{"compound": "GeTa", "space_group": "Immm", "method": "revTPSS", "remark": "doubtful: it includes the strain energy of another functional's geometry", "energy relative to the P213 phase [meV atom⁻¹]": 111.4}
{"compound": "PtTi", "space_group": "Pnma", "method": "HSE", "remark": "doubtful: it includes the strain energy of another functional's geometry", "energy relative to the P213 phase [meV atom⁻¹]": -151.9}
{"compound": "FeSi (iron monosilicide)", "space_group": "P63/mmc", "system": "wurtzite input cell", "method": "r²SCAN", "remark": "doubtful: it includes the strain energy of another functional's geometry", "energy relative to the P213 phase [meV atom⁻¹]": 655.0}